- amorphous InGaZnO4 (cooled at 270 K/ps), O atom (bonded to 1 Ga and 3 Zn; 3.47 Å from the defect) at interstitial H (charge -1; as a hydroxyl; nearest metals Zn at 2.4 Å, Ga at 2.4 Å, Ga at 2.5 Å, In at 2.7 Å and Zn at 2.7 Å): r²SCAN (remark: not checked against measurements; a learned potential made the glass; the structure isn't a minimum in HSE06; it may ionize in a larger cell; metals trap two of the electrons, and in HSE06 such forms are almost never as stable as charge +1; without the cell's charged background, about 0.2 eV higher per unit of positive charge; with the core hole its sign may differ) initial-state contribution to the O 1s binding energy shift from the average over O atoms in the defect-free film 0.25 eV, initial-state contribution to the O 1s binding energy shift, referenced to the same atom with no defect present 0.02 eV